Calculated properties

formula	symmetry	system	theory	remark	result
BaPd5Au7	C2	neutral Au vacancy (next to 8 Au, 1 Ba and 5 Pd), 26-atom cell, from the pure elements	GGA-PBEsol	-	E_f 0.97 eV
Mn₂VCo₆Ge₃	Immm	-	rev-vdW-DF2	doubtful: it includes the strain energy of another functional's geometry	formation energy -0.24 eV/atom